Calculated properties

We ran r2SCAN+rVV10 on GaAl5P3As3 (space group P3m1) and found that its effective mass of electrons is 0.33 m_0.
When Al5B2P7 (space group Imm2) (+3% biaxial strain in the (001) plane) is calculated with PBEsol, the effective mass of electrons is 0.36 m_0.
We ran PBEsol on ZrSiN2O (space group Cc) and found that its effective mass of electrons is 2.13 m_0.
When aluminium trichloride (space group C2/m) (-2.4% biaxial strain in the (001) plane) is calculated with PBE+D3, the effective mass of electrons is 1.13 m_0.